Calculated properties

DFT-r2SCAN run on an O vacancy with added N near the interface of amorphous Al2O3 on amorphous InGaZnO4, 0.2 Å into the amorphous InGaZnO4 from interface 1 (remark: one site in one model; a metastable level in HSE06; the glass itself may hold the carrier; includes a wider rearrangement of the stack; the same calculation in HSE06 missed its lab check) finished: +4/+3 trap level above the valence band edge of amorphous InGaZnO4 = 1.10 eV, +3/+2 trap level above the valence band edge of amorphous InGaZnO4 = 0.74 eV
DFT-HSE06 run on Ga vacancy with added 2 H near the interface of amorphous SiO2 on amorphous InGaZnO4 (model 2), a-InGaZnO4 side of interface 1, d = 2.4 Å (remark: one site in one model; the defect moves or rebonds away from this site; includes a wider rearrangement of the stack; this method missed its lab check) finished: +3/+1 trap level above the valence band edge of amorphous InGaZnO4 = 1.21 eV, +1/-1 trap level above the valence band edge of amorphous InGaZnO4 = 1.37 eV